Simulation summary

According to PBEsol, Ti2Al(10-10) surface (#194) (7.8 Å thick film) has a computed band gap of 0.00 eV.

At the LDA level, CaZn3Ge2(1 0 0) surface (#12) (21.5 Å thick film) (remark: doubtful: it includes the strain energy of another functional's geometry) shows a specific surface energy of 0.98 J m⁻².

According to r²SCAN+D3(BJ), a neutral interstitial Cu atom (Cu(i)) in ordered GaTe0.375Se0.625 (#8) (32-atom supercell, referenced to the pure elements) has a formation energy E_f of 1.94 eV.

According to HSE06, a neutral missing O atom (v(O)) (site 6 of 7) in LiTiP2O7 (#4) (44-atom supercell, referenced to the pure elements) has a formation energy E_f of 4.52 eV.

At the r²SCAN level, a substitutional Zr impurity at the Al site (Zr(Al)) in θ-Al2Cu (#140) (doped with 25% zirconium) shows a D(E) averaged from about 0.4 eV below to about 0.4 eV above EF of 0.454 states/eV per atom.

According to r²SCAN, a substitutional P impurity at the O site (P(O)) (next to 4 La) in La2Ir2O7 (#227) (1 out of 28) has a relative change in mean atomic volume of 2.151 %.

At the HSE06+D3(BJ) level, a neutral missing S atom (Va(S)) (site 3 of 4) in WVS2Se2 (#156) (simulation box of 36 atoms) (remark: doubtful: the run may have ended in a false, metastable or unconverged electronic or spin state) shows a D(E) averaged from about 0.4 eV below to about 0.4 eV above EF of 0.078 states/eV per atom, a spin polarization near EF of -5.81 %, a net μ_spin per cell of 4.204 μB and a largest atomic spin magnetic moment of 1.161 μB.

At the PBEsol level, WTi2VO8 (#65) (remark: not the ground state) shows a bulk elastic modulus of 225 GPa.